DFT results

r²SCAN predicts that the (11-20) facet of FeCo5Pd2 (space group #156) (5.1 Å thick layer) has a density of states within about 0.2 eV of the Fermi level of 0.813 states/eV per atom, a spin polarisation near the Fermi level of -60.52 % and a largest spin moment on one atom of 3.277 μB. HSE06 predicts that the (10-10) surface of Sc2Co3Si (space group P63/mmc) (8.6 Å film) has a density of states within about 0.2 eV of the Fermi level of 0.310 states/eV per atom, a spin polarisation near the Fermi level of 21.89 % and a largest spin moment on one atom of 1.826 μB. HSE06 predicts that the (1 0 0) facet of TaVMo (space group #129) (6.2 Å thick layer) has a density of states within about 0.2 eV of the Fermi level of 0.556 states/eV per atom. HSE06 gives the (10-11) surface of Ti7Ni6 (space group R-3m) (8.2 Å film) a density of states within about 0.2 eV of the Fermi level of 0.814 states/eV per atom. r²SCAN gives Nb2WMo (space group F-43m) a density of states within about 0.2 eV of the Fermi level of 0.631 states/eV per atom and a mean Fermi velocity of 7.553 10⁵ m/s. LDA gives SrNiAgGe (space group #129) a density of states within about 0.2 eV of the Fermi level of 0.640 states/eV per atom. MS1 predicts that a sheet of UNI (space group P4/nmm) (1 layer) (remark: doubtful) has a density of states within about 0.2 eV of the Fermi level of 0.960 states/eV per atom and a spin polarisation near the Fermi level of 100 %. HSE12 predicts that the (10-10) facet of Mg2Ga (space group #155) (4.6 Å thick layer) (remark: doubtful) has a density of states within about 0.2 eV of the Fermi level of 0.325 states/eV per atom. HSEsol gives the (0 1 0) facet of Mg6InGa5 (space group #12) (19.3 Å thick layer) a density of states within about 0.2 eV of the Fermi level of 0.357 states/eV per atom. LDA gives BaCu2In (space group #166) a density of states within about 0.2 eV of the Fermi level of 0.583 states/eV per atom and a mean Fermi velocity of 5.190 10⁵ m/s. LDA gives the (0 1 0) facet of Ti3Se (space group #63) (9.4 Å thick layer) a density of states within about 0.2 eV of the Fermi level of 1.246 states/eV per atom. PBEsol predicts that the (1 1 0) facet of ZrCu2Ga (space group #225) (8.7 Å thick layer) has a density of states within about 0.2 eV of the Fermi level of 0.452 states/eV per atom.